| Compound | Symmetry | Functional | Formation energy [eV/atom] |
|---|---|---|---|
| rhombohedral FeTi2V3 | R-3m | RPA@r2SCAN | -0.1 |